r2SCAN+rVV10 run on tetragonal germanium disulfide [P42/nmc], at T = 300 K finished: median mean free path of heat-carrying phonons = 54 nm, median speed of heat-carrying phonons = 3.7 km s⁻¹, median relaxation time of heat-carrying phonons = 13 ps
r²SCAN run on monoclinic ordered Sr0.5Ca0.5N [C2/m], at T = 300 K finished: median mean free path of heat-carrying phonons = 26 nm, median speed of heat-carrying phonons = 2.8 km s⁻¹, median relaxation time of heat-carrying phonons = 9.2 ps
r²SCAN run on monoclinic CuTi2O5 [C2/c], at T = 600 K finished: median mean free path of heat-carrying phonons = 6.9 nm, median speed of heat-carrying phonons = 3.5 km s⁻¹, median relaxation time of heat-carrying phonons = 1.7 ps
r²SCAN run on tetragonal YbBi2O4Br [P4/mmm], at T = 600 K finished: median mean free path of heat-carrying phonons = 13 nm, median speed of heat-carrying phonons = 2.1 km s⁻¹, median relaxation time of heat-carrying phonons = 6.4 ps
r²SCAN run on orthorhombic AlCrSe3 [Pnma], at T = 300 K finished: median mean free path of heat-carrying phonons = 100 nm, median speed of heat-carrying phonons = 2.1 km s⁻¹, median relaxation time of heat-carrying phonons = 47 ps
r²SCAN run on D019 Mg3Sn, at T = 300 K finished: median mean free path of heat-carrying phonons = 4.4 nm, median speed of heat-carrying phonons = 2.1 km s⁻¹, median relaxation time of heat-carrying phonons = 2.3 ps
r²SCAN run on orthorhombic distrontium silicide [Pnma], at T = 600 K finished: median mean free path of heat-carrying phonons = 7.4 nm, median speed of heat-carrying phonons = 1.9 km s⁻¹, median relaxation time of heat-carrying phonons = 3.7 ps
r²SCAN run on monoclinic Sr2Cu(PO4)2 [C2/m], at T = 600 K finished: median mean free path of heat-carrying phonons = 6.6 nm, median speed of heat-carrying phonons = 2.7 km s⁻¹, median relaxation time of heat-carrying phonons = 2.0 ps
r2SCAN+rVV10 run on tetragonal Mg2CdZnSe4 [I-42m], at T = 300 K finished: median mean free path of heat-carrying phonons = 110 nm, median speed of heat-carrying phonons = 2.1 km s⁻¹, median relaxation time of heat-carrying phonons = 52 ps
r²SCAN run on monoclinic Ba4YbRu3O12 [Cm], at T = 300 K finished: median mean free path of heat-carrying phonons = 14 nm, median speed of heat-carrying phonons = 2.3 km s⁻¹, median relaxation time of heat-carrying phonons = 6.0 ps
r²SCAN run on tetragonal Ti2Pt2GaSb [I-42d], at T = 600 K finished: median mean free path of heat-carrying phonons = 76 nm, median speed of heat-carrying phonons = 2.4 km s⁻¹, median relaxation time of heat-carrying phonons = 22 ps
r²SCAN run on orthorhombic CuPtRhS4 [Imma], at T = 300 K finished: median mean free path of heat-carrying phonons = 130 nm, median speed of heat-carrying phonons = 2.7 km s⁻¹, median relaxation time of heat-carrying phonons = 46 ps